bond-breaking step that turns adsorbed COOH into adsorbed CO2 plus hydrogen adatom on Al/Sc-terminated Al3Sc(111)
functional: RPBE//rev-vdW-DF2
remark: not checked against measurements
reaction energy (each species adsorbed separately): -0.54 eV